First-principles data

formula & space group & system & theory & valence band maximum below the vacuum level [eV] \\
\hline
LiCl (lithium chloride) & #136 & (101) slab, 10.1 Å film & LDA & 7.59 \\
Ga4AlAs5 & Cm & (010) surface, 6.0 Å film & LDA & 5.25 \\
ZnAlPS & R3m & (11-20) surface, 17.2 Å film & PBEsol & 5.80 \\
SnPtO4 & I41md & (110) surface, 11.6 Å film & HISS+SOC & 8.68 \\
CsTiSeS$_{2}$ & #2 & (110) slab, 10.3 Å film & LDA & 4.01 \\
Al$_{5}$P$_{2}$AsSb$_{2}$ & #44 & (100) slab, 6.1 Å film & HISS+SOC & 5.80 \\
BaTiO$_{3}$ (BTO) & #15 & (110) slab, 15.1 Å film & optPBE-vdW & 5.62 \\
In3Al2N2P3 & R3m & (11-20) surface, 3.8 Å film & r²SCAN & 5.77 \\
rubidium sodium bromide (Rb$_{2}$Na$_{3}$Br$_{5}$) & #12 & (010) slab, 4.5 Å film & LDA & 5.75 \\
Be2HgZnS4 & Cm & (010) surface, 9.2 Å film & PBEsol & 5.92 \\
Mg$_{6}$S$_{5}$Se & #12 & (010) slab, 11.1 Å film & WC & 5.08 \\
KTlCdSnTe$_{4}$ & #23 & (010) slab, 12.6 Å film & MS1 & 5.66 \\
Cu$_{2}$SiS$_{3}$ & #36 & (110) slab, 16.3 Å film & PBEsol & 5.38 \\
Cd3Zn2Se2Te3 & Imm2 & (100) surface, 8.7 Å film & HSE06 & 5.76 \\
BeAg2SnS4 (1 0 0) & I-42m, no. 121 & 10.5 Å film & HISS & 6.25 \\
Ba$_{4}$SbBr$_{5}$ & #12 & (110) slab, 19.0 Å film & SCAN+rVV10 & 4.04 \\